Simulation summary

Pd4Pt4Fe (No. 139), (1 1 0) surface plane, 11.6 Å slab by MS1 (remark: doubtful: it includes the strain energy of another functional's geometry) -> surface energy 1.79 J/m2